DFT results

We ran rev-vdW-DF2 on the reaction Ru(dmpd)* + H* → Ru* + Hdmpd* on Ru(0001) (Hdmpd: 2,4-dimethyl-1,3-pentadiene, dmpd: 2,4-dimethylpentadienyl) (remark: the saddle is only one stage's, and another may be higher; DFT didn't follow the whole path) and found that its Ru-C distance in the transition state (breaking bond) is 2.79 Å, its C-H distance in the transition state (forming bond) is 1.12 Å, its magnitude of the transition state's imaginary frequency (rigid slab) is 59 cm-1, its net Bader charge on the adsorbate in the transition state is -0.40 e and its zero-point correction to the forward barrier is 0.12 eV.